First-principles data

beta-Sn, -2.4% uniaxial strain along [100]
functional: TPSS
density of electronic states g(E) within roughly 0.2 eV on either side of the Fermi level: 0.479 states/eV per atom
average Fermi velocity: 12.81 10⁵ m/s
uniaxial normal stress (compression negative): 0.178 GPa

BaCa₂I₆ in No. 166
functional: r2SCAN+rVV10
calculated band gap: 3.4 eV

Mg2CdZnS4 in Cm
functional: r²SCAN
remark: without LO-TO splitting
highest-frequency Γ mode without LO–TO splitting: 362 cm-1

Hf₂Zr₂P in No. 164
functional: r²SCAN
density of electronic states g(E) within roughly 0.2 eV on either side of the Fermi level: 0.842 states/eV per atom

Ge₃Se₄O₂ in No. 1, +2.4% biaxial strain in the (010) plane
functional: r²SCAN
ΔE vs. the undeformed cell: 5.497 meV/atom
average in-plane normal stress (+ tensile, − compressive): 1.536 GPa

B2 PdCu
functional: PBEsol+SOC
density of electronic states g(E) within roughly 0.2 eV on either side of the Fermi level: 0.989 states/eV per atom
average Fermi velocity: 2.953 10⁵ m/s

GaAl2B2N5 in R3m
functional: GGA-PBEsol
mean atomic volume: 9 Å³ per atom

IrAu₃ in No. 221
functional: WC
calculated band gap: 0.0 eV

orthorhombic CsPbBr3 in Pnma, +2.4% uniaxial strain along [100], other dimensions held
functional: r²SCAN
ΔE vs. the undeformed cell: 1.233 meV/atom
uniaxial normal stress (compression negative): 0.401 GPa

NbV₃Ni₄ in No. 107
functional: HSE
calculated band gap: 0.0 eV

Mo₂RhNi in No. 123
functional: GGA-PBEsol
mean atomic volume: 14 Å³ per atom

HgS in No. 136
functional: r²SCAN
crystallographic density Dx: 7.064 g/cm3
nearest-neighbor distance averaged over all atoms: 2.515 Å
lattice parameter a: 7.199 Å
lattice parameter c: 4.220 Å
average bond length from Hg to its 4 closest atoms: 2.574 Å
measured: HgS (phase not stated): density 7.73 g/cm³

Y₃AsS₂ in No. 164, on the lattice of Sc3AsS2
functional: GGA-PBEsol
room-temperature resistivity: 13 μΩ-cm

Fe2Co in I4/mmm
functional: HISS
remark: without LO-TO splitting
highest-frequency Γ mode without LO–TO splitting: 328 cm-1

LiVF6 in C2/m
functional: r²SCAN
lowest optical phonon frequency at Γ (imaginary shown as negative): -34.94 cm-1
relative permittivity εr (electronic contribution, averaged over directions): 2.426
n∞ (orientational average): 1.558

ordered Ge₀.₇₅Si₀.₂₅ in No. 156
functional: HSE
calculated smallest direct gap: 0.746 eV